Computed values

ScZrTi2P2 [No. 107] by HSE → density of states within about 0.4 eV of the Fermi energy 0.516 states/eV per atom
SrGa2S4 [I422] by HSE → lattice parameter a 7.457 Å, c lattice constant 5.975 Å, D_calc 3.551 g cm⁻³, average distance from each atom to its closest neighbor 2.412 Å, mean Ga–neighbor distance (4 nearest neighbors) 2.287 Å
ZnSiO3 [Pnma] by GGA-PBEsol → hole effective mass (harmonic mean over directions) 1.977 m_0, G_Hill 147.0 GPa, isotropic Young's modulus in the Voigt–Reuss–Hill (VRH) scheme 371.4 GPa, maximum phonon frequency at Γ (simulation cell) 815.6 1/cm, ν_VRH 0.263, polycrystalline P-wave velocity 9.001 km/s
Sc5Hf3N8 [R-3m], B substituting for N (next to 3 Hf and 3 Sc), 1 in 16 by GGA-PBEsol → density of states within about 0.4 eV of the Fermi energy 0.170 states/eV per atom
orthorhombic iron disilicide by HSE → computed maximum gap around the Fermi energy 1.655 eV, computed energy of the lowest unoccupied state relative to the highest occupied state 1.655 eV; vs experiment: band gap = 0.85 eV (orthorhombic β, 298 K, direct)
BaPtAl2 [No. 160], neutral point defect V_Ba, 32-atom cell by GGA-PBEsol → density of states within about 0.4 eV of the Fermi energy 0.582 states/eV per atom
FeNiZn2 [P4mm], Mn substituting for Fe, 1 in 8 by r²SCAN+rVV10 → density of states within about 0.4 eV of the Fermi energy 0.457 states/eV per atom, spin polarisation near the Fermi level -36.33 %, total spin magnetic moment of the cell 27.12 μ_B, largest local magnetic moment (spin contribution) 3.672 μ_B
CsYbCl3 [R-3m], Rb substituting for Cs, 1 in 7 by r²SCAN+D4 → substitution energy 0.3 eV
Pb7S2Se3Te2 [No. 2], point defect O_Se (site 1 of 2), 1 in 6 by r²SCAN → lattice parameter a 4.385 Å, unit cell dimension b 7.664 Å, c lattice constant 13.23 Å, change in average atomic volume 0.503 %
Sc5RhAu4 [No. 123] by GGA-PBEsol → density of states within about 0.2 eV of the Fermi energy 0.736 states/eV per atom
Cd2Hg2S2SeTe [No. 38] by rVV10 (remark: doubtful: it includes the strain energy of another functional's geometry) → energy of mixing ΔE_mix (reference states: Cd4S2SeTe and Hg4S2SeTe, both in space group Amm2) 2.940 meV atom⁻¹
RuPd5GeSi2 [No. 38], neutral point defect Ge_Pd (site 3 of 3), 36-atom cell by HSE12s → density of states within about 0.4 eV of the Fermi energy 0.271 states/eV per atom
BaCu2Al [Pmmn] by r²SCAN → average volume per atom 23 A^3/atom
AlGaSi2O6 [No. 157] by TASK → hole effective mass (harmonic mean over directions) 0.788 m_0
ScPdGe [No. 157], point defect Pb_Ge (next to 6 Pd and 3 Sc), 1 in 9 by r²SCAN → substitution energy 1.2 eV
NaLi2AsO4 (0 1 0) surface [No. 31], 10.4 Å film by r²SCAN → ionization potential (IP) 6.5 eV